Crystal & Functional & USFE [J m⁻²] & Tetragonal shear constant C′ [GPa] & τ_P [GPa] \\
\hline
W-4Re (ε_glide = −1%) & VASP (PBE) with frozen cores & 2.12 & 158 & 1.10 \\